| Crystal | Method | Remark | Result |
|---|---|---|---|
| metathesis reaction IrCl3 + SiH(CH3)3 → IrHCl2 + SiCl(CH3)3 in the gas phase | ωB97M-V//ωB97X-D3(BJ) | not checked against measurements; strong spin-orbit coupling is left out | reaction enthalpy at 298 K -145.6 kJ/mol; Gibbs energy of reaction at 100 °C and 1 bar -145.0 kJ/mol; Gibbs energy of reaction at 200 °C and 1 bar -145.1 kJ/mol; Gibbs energy of reaction at 300 °C and 1 bar -145.4 kJ/mol; Gibbs energy of reaction at 400 °C and 1 bar -145.6 kJ/mol |
| the gas-phase protolysis Si(OCH3)4 + HBr → SiBr(OCH3)3 + CH3OH | PBE0-D3(BJ)//ωB97X-D3(BJ) | - | reaction enthalpy at 298 K 9.0 kJ/mol |
| Ti(CH3)Cl2 + CH3Cl abstraction channel of the gas-phase Ti(CH3)Cl3 + CH3 reaction | r2SCAN-D4//ωB97X-D3(BJ) | the same calculation in ωB97M-V missed its lab check on transition metals' reaction enthalpies | reaction enthalpy at 298 K 98.6 kJ/mol |
| gas-phase oxidative addition IrCp + CH3CH2I → Ir(C2H5)CpI | ωB97M-V//ωB97X-D3(BJ) | this method missed its lab check on transition metals' reaction enthalpies; strong spin-orbit coupling is left out | reaction enthalpy at 298 K -382.6 kJ/mol; Gibbs energy of reaction at 100 °C and 1 bar -304.6 kJ/mol; Gibbs energy of reaction at 200 °C and 1 bar -283.6 kJ/mol; Gibbs energy of reaction at 300 °C and 1 bar -262.6 kJ/mol; Gibbs energy of reaction at 400 °C and 1 bar -241.9 kJ/mol |